Crystal & Space group & System & Functional & Elastic-constant Debye temperature T$_{D}$ [K] \\
\hline
Co$_{2}$FeGa$_{2}$Ir$_{2}$Zn & P4mm, #99 & 1 + 1 superlattice & DFT-LDA & 408.8 \\